First-principles data

According to r²SCAN+SOC, tetragonal Ta2FePdSn2 (I-42d, No. 122) has a spin splitting of the valence band of 34 meV, a spin-splitting coefficient αVB of 0.17 eV Å and a SOC-induced conduction-band spin splitting of 7 meV.